DFT results

ferroelectric lithium tantalate, Ce replacing Ta
functional: DD-RSH-CAM
shortest Ce–O bond length, q = -2: 2.22 Å
off-center displacement of Ce (charge state -2): 0.10 Å